{"formula": "rhombohedral AlMo(OH)6", "sg": "R3, rhombohedral", "xc": "r2SCAN+U+rVV10", "magnetization M [μ_B/atom]": 0.0}
{"formula": "orthorhombic ScMo2B4", "sg": "Immm, orthorhombic", "xc": "r2SCAN", "magnetization M [μ_B/atom]": 0.0}
{"formula": "hexagonal CsVI3", "sg": "P6_3/mmc, hexagonal", "xc": "r2SCAN+rVV10", "magnetization M [μ_B/atom]": 0.0}
{"formula": "tetragonal Ca(BH4)2", "sg": "P-4m2, tetragonal", "xc": "r2SCAN", "magnetization M [μ_B/atom]": 0.0}
{"formula": "monoclinic Sc2PtSn", "sg": "P2_1/m, monoclinic", "xc": "r2SCAN", "magnetization M [μ_B/atom]": 0.0}
{"formula": "rhombohedral Ag3SCl", "sg": "R32, rhombohedral", "xc": "r2SCAN", "magnetization M [μ_B/atom]": 0.0}
{"formula": "β-BaZn2As2", "sg": "I4/mmm", "xc": "PBE", "magnetization M [μ_B/atom]": 0.0}
{"formula": "rhombohedral CoBO3", "sg": "R-3c, rhombohedral", "xc": "PBE", "magnetization M [μ_B/atom]": 0.0}
{"formula": "tetragonal PbVWO6", "sg": "P4mm, tetragonal", "xc": "r2SCAN", "magnetization M [μ_B/atom]": 0.0}
{"formula": "orthorhombic CaMnO3", "sg": "Fddd, orthorhombic", "xc": "r2SCAN+U", "magnetization M [μ_B/atom]": 0.0}
{"formula": "orthorhombic TbRhPtGe", "sg": "Pna2_1, orthorhombic", "xc": "PBE", "remark": "4f moments left out", "magnetization M [μ_B/atom]": 0.0}
{"formula": "tetragonal Hf3TiRe2Ni2", "sg": "P-4m2, tetragonal", "xc": "r2SCAN", "magnetization M [μ_B/atom]": 0.1}
{"formula": "orthorhombic MnUO4", "sg": "Imma, orthorhombic", "xc": "r2SCAN+U+rVV10", "magnetization M [μ_B/atom]": 0.8}
{"formula": "cubic Tm6AuSiN2", "sg": "Fm-3m, cubic", "xc": "r2SCAN", "remark": "4f moments left out", "magnetization M [μ_B/atom]": 0.0}
{"formula": "orthorhombic Eu4RhPt3", "sg": "Pmm2, orthorhombic", "xc": "r2SCAN", "magnetization M [μ_B/atom]": 3.4}
{"formula": "orthorhombic RbNi2P2", "sg": "Cmcm, orthorhombic", "xc": "r2SCAN+rVV10", "magnetization M [μ_B/atom]": 0.0}
{"formula": "orthorhombic LiBi3O4I2", "sg": "Amm2, orthorhombic", "xc": "r2SCAN+rVV10", "magnetization M [μ_B/atom]": 0.0}
{"formula": "orthorhombic Li7ONTe", "sg": "Ima2, orthorhombic", "xc": "r2SCAN", "magnetization M [μ_B/atom]": 0.0}
{"formula": "hexagonal Rh3B2", "sg": "P6_3/mmc, hexagonal", "xc": "r2SCAN", "magnetization M [μ_B/atom]": 0.0}
{"formula": "hexagonal V3GaB5", "sg": "P-6m2, hexagonal", "xc": "PBE", "magnetization M [μ_B/atom]": 0.0}
{"formula": "cubic LiVCoGe", "sg": "F-43m, cubic", "xc": "PBE", "magnetization M [μ_B/atom]": 0.2}
{"formula": "Cu4Mn5F18", "sg": "P1", "xc": "r2SCAN", "magnetization M [μ_B/atom]": 0.8}
{"formula": "La2S3", "sg": "Cmcm", "xc": "r2SCAN+rVV10", "magnetization M [μ_B/atom]": 0.0}
{"formula": "cubic MgMnAu2", "sg": "Fm-3m, cubic", "xc": "r2SCAN", "remark": "the magnetic order is undecided", "magnetization M [μ_B/atom]": 1.1}
{"formula": "monoclinic CoNi8In7", "sg": "Cm, monoclinic", "xc": "r2SCAN", "remark": "the magnetic order is undecided", "magnetization M [μ_B/atom]": 0.1}
{"formula": "tetragonal Cs2Se", "sg": "P4_2/mnm, tetragonal", "xc": "r2SCAN+rVV10", "magnetization M [μ_B/atom]": 0.0}
{"formula": "rhombohedral CsOsCl6", "sg": "R-3, rhombohedral", "xc": "r2SCAN+rVV10", "magnetization M [μ_B/atom]": 0.0}
{"formula": "rhombohedral Ca5Rh9Si4", "sg": "R-3m, rhombohedral", "xc": "r2SCAN", "magnetization M [μ_B/atom]": 0.0}
{"formula": "tetragonal TiNbAl2", "sg": "P4/mmm, tetragonal", "xc": "r2SCAN", "magnetization M [μ_B/atom]": 0.0}
{"formula": "rhombohedral GdTi3Te6", "sg": "R-3, rhombohedral", "xc": "r2SCAN", "magnetization M [μ_B/atom]": 0.8}
{"formula": "KPdS2", "sg": "P2/m", "xc": "r2SCAN+rVV10", "magnetization M [μ_B/atom]": 0.0}
{"formula": "Ti2FeCoAs2", "sg": "Immm", "xc": "r2SCAN", "magnetization M [μ_B/atom]": 0.6}